Calculations on the (111) ESF in zinc selenide [F-43m, No. 216] with HSE06 on r²SCAN geometries yield a change in electron potential energy across the fault in the direction of the cation face of 0.018 eV.

Calculations on the reaction [C2H6N]* + Ru(EtCp)(dmpd) → dmpd* + [C2H6N]Ru(EtCp) (Ru(EtCp)(dmpd) = (2,4-dimethylpentadienyl)(ethylcyclopentadienyl)ruthenium) at a full inhibitor layer of bis(dimethylamino)dimethylsilane (bound by SiMe2(NMe2)2 → SiC4H12N* + C2H6N*; 1.1 per nm²) on bare TiN(100) (1.78 nm² cell, gas at 10 Pa) with transition-state theory on rev-vdW-DF2//r²SCAN+rVV10 (remark: not checked against measurements; a higher saddle may lie on the way; a structure isn't fully relaxed; an upper limit; assumes that the by-product leaves freely; from a constrained structure, not a true saddle; its electronic state is in doubt; the final products' energy is unknown; the true top may be higher; with estimated vibrations) yield a log10 of the net turnover frequency in s⁻¹ at 150 °C, neglecting competing reactions of -41.6, a log10 of the net turnover frequency in s⁻¹ at 250 °C, neglecting competing reactions of -33.9 and a log10 of the net turnover frequency in s⁻¹ at 350 °C, neglecting competing reactions of -28.7.

With r2SCAN meta-GGA, we obtain for polar orthorhombic (Pca21) Hf0.5Zr0.5O2 with Mg on 3.12% of the cation sites and compensating vacancies on 1.56% of the O sites ((111) film at -1% biaxial strain, one quasi-random Zr16Hf15MgO63 cell, single domain, axis 1 the long one and 3 along the polarization as counted from fluorite) (remark: not checked against measurements) an elastic constant C$_{11}$ of 379 GPa, an elastic constant C$_{22}$ of 398 GPa, an elastic constant C$_{33}$ of 396 GPa, an elastic constant C$_{23}$ of 133 GPa, an elastic constant C$_{13}$ of 116 GPa and an elastic constant C$_{12}$ of 148 GPa.

With HSE06 on r²SCAN+rVV10 geometries, we obtain for layered hexagonal (held flat) AlN with Sc on 33.3% of the cation sites (clamped to the wurtzite phase's (0001) plane at -3% biaxial strain, one quasi-random Al32Sc16N48 cell) (remark: not checked against measurements) a VBM relative to the wurtzite film's VBM (anion-aligned) of 1.57 eV and a conduction-band minimum (CBM) position vs. that of the WZ film, with energies lined up at the anions of -0.67 eV.

With r²SCAN+rVV10, we obtain for a 6-atom Mn cluster on graphene (lowest flat-lying form) (remark: the flat form may be barely stable, or a saddle) a shortest Mn-Mn distance in the cluster of 2.39 Å, a closest contact with a surface C atom of 2.16 Å, a Bader charge transfer from the cluster to the support (positive when the cluster loses electrons) of 1.90 e, a net spin magnetization of the cluster by Hirshfeld partitioning of 6.6 μ_B and an adhesion energy of the cluster to the support, without cluster relaxation energy (positive = attractive) of 1.59 eV.

With HSE06 hybrid DFT, we obtain for wurtzite-structure GaN containing 6.25 at.% zinc and 2.08 at.% molybdenum relative to total cations (fully relaxed, single Ga$_{44}$Zn$_{3}$MoN$_{48}$ SQS) (remark: not checked against measurements) a thickness coupling coefficient kt² of 1.2 %.

Calculations on the gas-phase dissociative electron attachment e⁻ + SnH(OMe)3 → Sn(OMe)3 + H⁻ with PBE0-D3(BJ)//ωB97X-D3(BJ) (remark: not checked against measurements) yield a 0 K thermochemical limit for the reaction of 2.23 eV.

With r²SCAN+rVV10//rev-vdW-DF2, we obtain for the decomposition of CH$_{2}$NH* into CHNH* and H* over Si/Ti-terminated TiSi$_{2}$(131) in the C54 phase (lattice constants ordered a < b < c) (remark: not checked against measurements) a Δ$_{r}$E for separately adsorbed species of 0.18 eV.

With r²SCAN+rVV10//rev-vdW-DF2, we obtain for MoF$_{6}$* + SiH$_{3}$* → MoF$_{5}$* + SiH$_{3}$F* on Mo(110) (remark: this method puts whole depositions too far uphill; an adsorbed state has a lower form, perhaps behind a barrier) a Δ$_{r}$E for separately adsorbed species of -2.09 eV.

With BEEF-vdW on rescaled rev-vdW-DF2 geometries, we obtain for atomic H on the Si-terminated tetragonal WSi2(112) surface (H areal density 1.2 nm⁻², minimum-energy site) (remark: the same calculation in rev-vdW-DF2 missed its lab check on pure metals) a chemisorption energy of hydrogen (reference: 0.5 H$_{2}$ gas, exothermic negative) of -0.58 eV.

With RPBE//rev-vdW-DF2, we obtain for surface-bound SiHI$_{3}$ on silicon-terminated CoSi$_{2}$(111) (remark: the same calculation in rev-vdW-DF2 missed its lab check) an adsorbate binding energy (negative = attractive) of 0.31 eV and a formation energy (gas-phase references: HI, SiH$_{4}$, H$_{2}$) of -1.49 eV.

With r²SCAN-D4//ωB97X-D3(BJ), we obtain for gaseous GaHMe2 (name: hydridodimethylgallium) (remark: not checked against measurements) an adiabatic ionization potential of 8.73 eV.

Calculations on the gas-phase TS connecting the reactants CH$_{3}$CH$_{2}$OH and Si(OCH$_{3}$)(OSiH$_{3}$)$_{3}$ with the products Si(OH)(OSiH$_{3}$)$_{3}$ and CH$_{3}$CH$_{2}$OCH$_{3}$ (singlet path; second reactant: a molecular model of a methoxy group; surface modeled: silica) with ωB97X-D3(BJ) yield an imaginary frequency magnitude of 689 cm⁻¹ and a Σq_Hirshfeld (atoms of reactant 1) of 0.10 e.

Calculations on the copper–lead neutral-atom pair in isolation (minimum-energy electronic state among those found) with scalar-relativistic r²SCAN yield a HOMO level at 0.8 Å separation of -5.76 eV, a HOMO level at 0.9 Å separation of -6.02 eV, a HOMO level at 1 Å separation of -5.28 eV, a HOMO level at 1.1 Å separation of -4.80 eV, a HOMO level at 1.2 Å separation of -5.11 eV and a HOMO level at 1.3 Å separation of -5.35 eV.

With HSE06 hybrid DFT, we obtain for N on O's site in alpha-quartz SiO2 [P3221] (in its lowest form at each charge) (remark: the supercell may bias an open shell's anisotropy; not checked against measurements) a ΔE^f (q = 0, hydrostatic, ΔV/V$_{0}$ = -1.5%) of 8 meV, a ΔE^f (q = 0, hydrostatic, ΔV/V$_{0}$ = +1.5%) of -7 meV, a strain-induced shift in formation energy under -2% in-plane biaxial strain on (001), charge state q = 0 of 24 meV, a strain-induced shift in formation energy under +2% in-plane biaxial strain on (001), charge state q = 0 of -19 meV, a formation energy at -1% strain under [100] uniaxial stress relative to the unstrained crystal, charge state 0, energetically most favourable orientation of -4 meV and a formation energy at +1% strain under [100] uniaxial stress relative to the unstrained crystal, charge state 0, energetically most favourable orientation of -13 meV.

With ωB97M-V/SMD//B3LYP-D4 with no outer waters, we obtain for aqueous [RuO(HO2)2(O2)(H2O)] (trigonal bipyramidal, triplet, ligand bound by 3 O, protonated at O ×2; ligand, in any protonation state: peroxide) (remark: a ligand is largely a radical, so the oxidation state is only formal) an orbital energy of the HOMO of -9.230 eV, an E(LUMO) (may correspond to a diffuse state) of -1.650 eV, an implicit solvation energy of -129.8 kJ/mol and an electric dipole moment (μ) of 13.55 D.